NbI2Cl2 (Immm) (temperature: 900, bands: hse06, carriers: holes, doping: 19) was studied in AMSET without the carriers' screening of phonons (r2SCAN's bands fitted to HSE06's, without spin-orbit coupling), where its mobility of holes at 900 K by AMSET equals 0.0 cm²/(V s), its mobility of holes at 900 K by AMSET along the second-best axis equals 0.0 cm²/(V s), its share of polar phonons in the pure crystal's scattering of holes at 900 K equals 94 %, its rate at which polar phonons scatter holes in the pure crystal at 900 K equals 784.8 per ps, its mobility with 10¹⁹ holes per cm³ at 900 K by AMSET equals 0.0 cm²/(V s) and its conductivity with 10¹⁹ holes per cm³ at 900 K by AMSET equals 0.00 S/cm.